Calculated properties

We ran HSE06 on the point defect V_O⁰ (site 8 of 8) in monoclinic ScAlNb₂O₈ (Cm, no. 8) (36-atom cell, chemical potentials of the pure elements) and found that its formation energy is 6.0 eV.